[DFT-r2SCAN] Ru (P63/mmc), ordered alloy with Be on 1 of 16 Ru sites, neutral Ru15Be cell of symmetry P-6m2, in tension along [0001], other stresses relaxed (remark: run without spin, though a magnetic state lies lower at the highest stress): transverse strain (along [2-1-10], at 15% tensile strain) = -2.9 %, transverse strain (along [2-1-10], at 17.5% tensile strain) = -3.3 %
[DFT-r2SCAN] W (Im-3m), ordered alloy with Cd on 1 of 16 W sites, neutral W15Cd cell of symmetry Pm-3m, in tension along [100], other stresses relaxed: transverse strain (along [010], at 15% tensile strain) = -4.9 %, transverse strain (along [010], at 17.5% tensile strain) = -5.8 %, transverse strain (along [010], at 18.8% tensile strain) = -6.3 %, transverse strain (along [010], at 20% tensile strain) = -6.9 %